Calculated properties

Calculations on rhombohedral RbNa2Au3Sb2 in R-3m, rhombohedral with SevenNet-l3i5+D3(BJ) (machine-learned potential) yield a heat of formation of -0.40 eV/atom.

Calculations on monoclinic PtAg3 in C2/m, monoclinic with DFT-LDA (remark: doubtful: it includes the strain energy of another functional's geometry) yield a heat of formation of 0.04 eV/atom.

With DFT-LDA, we obtain for rhombohedral zinc germanate (remark: doubtful: it includes the strain energy of another functional's geometry) a heat of formation of -1.86 eV/atom.

Calculations on cubic ordered HfSi0.25Ge0.75 in Pm-3m, cubic with DFT (r2SCAN) yield a heat of formation of -0.67 eV/atom.